Computed values

Compound & Symmetry & Case & Theory & Remark & net magnetization [μ_B/atom] \\
\hline
monoclinic FeCoNi$_{3}$ & Cm, monoclinic & - & HSE & - & 1.5 \\
rhombohedral FeTlO₃ & R3̄ & - & HSE & not the ground state & 0.6 \\
MoCr & Cmmm & (010) surface, 6.4 Å film & GGA-PBEsol & doubtful & 0.2 \\
TbVO4 & I41/amd & - & GGA-PBEsol & - & 1.0 \\
tetragonal CrPt$_{5}$ & P4/mmm, tetragonal & (110) surface plane, film 5.7 angstroms in thickness & r²SCAN & doubtful: the cells may differ in a second way, such as a distortion that only some of them made, so their differences needn't come from the stated change & 0.5 \\
SrVCoP2 & I-4m2 & (100) surface, 5.7 Å film & WC & - & 0.3 \\
Cs4RuO4 & C2/m & (010) surface, 9.9 Å film & r²SCAN+rVV10 & - & 0.2 \\
trigonal TlMnSbI$_{6}$ & P312, trigonal & (11-20) surface plane, film 15.0 angstroms in thickness & HSE & - & 0.6 \\
orthorhombic vanadium(III) oxyfluoride & Pnma, orthorhombic & (001) surface plane, film 10.3 angstroms in thickness & LDA & - & 0.7 \\
tetragonal CoPt$_{2}$Cu & P4/mmm, tetragonal & - & HSE & - & 0.7 \\
cubic Co$_{3}$Ni & Pm-3m, cubic & - & LDA & - & 1.4 \\
cubic ZrTaCo$_{4}$ & F-43m, cubic & - & WC & - & 0.2 \\
rhombohedral Co$_{4}$Pt$_{2}$Cu & R-3m, rhombohedral & - & optB88-vdW & - & 1.0 \\
tetragonal Zr$_{4}$VCN$_{4}$ & I4mm, tetragonal & (110) surface plane, film 4.5 angstroms in thickness & GGA-PBEsol & - & 0.0 \\
trigonal Li$_{2}$RuBr$_{6}$ & P-31m, trigonal & - & SCAN+rVV10 & - & 0.2 \\
cubic Na₂MnH₆ & Fm3̄m & - & LDA & - & 0.3 \\
VCr3Pt12 & Im-3m & - & SCAN+rVV10 & - & 0.7 \\
monoclinic TbHO$_{2}$ & P2$_{1}$/m, monoclinic & - & GGA-PBEsol & - & 1.5 \\
perovskite InCrO$_{3}$ & - & (001) surface plane, film 5.2 angstroms in thickness & HLE17 & not the ground state & 0.6 \\
tetragonal NpAsS & P4/nmm, tetragonal & (100) surface plane, film 7.6 angstroms in thickness & PBEsol+D3(BJ) & - & 1.3 \\
tetragonal FeCo$_{5}$ & P4/mmm, tetragonal & (101) surface plane, film 14.3 angstroms in thickness & HSE & - & 2.1 \\
tetragonal Cs$_{2}$IrClBr$_{5}$ & I4mm, tetragonal & (100) surface plane, film 7.4 angstroms in thickness & r²SCAN & - & 0.1 \\
monoclinic Na$_{2}$MoCl$_{4}$F$_{2}$ & C2/m, monoclinic & - & LDA & - & 0.2 \\
hexagonal Co$_{2}$Pd & P-62m, hexagonal & (10-10) surface plane, film 7.8 angstroms in thickness & r²SCAN & - & 1.4 \\
hexagonal Y$_{3}$MnAl$_{3}$Si$_{2}$ & P-62m, hexagonal & - & r²SCAN & not the ground state & 0.3 \\
Ti3MnPd4 & P4/mmm & (110) surface, 6.5 Å film & GGA-PBEsol & - & 0.1 \\
Mn4AuC2As & P-6m2 & (11-20) surface, 7.4 Å film & GGA-PBEsol & - & 1.1 \\
BaMnP2O7 & P-1 & - & GGA-PBEsol & - & 0.5 \\
CrMnIrSi & - & (110) film, about 8 Å thick, with Ti for the outermost Cr & GGA-PBEsol & doubtful & 0.6 \\
orthorhombic FeCo$_{4}$Pd$_{6}$Cu & Pmm2, orthorhombic & - & r²SCAN+rVV10 & - & 1.1 \\
Co5Si & P4/mmm & (101) surface, 9.9 Å film & GGA-PBEsol & - & 1.1 \\
NiSbO2 & C2221 & - & TM & - & 0.3 \\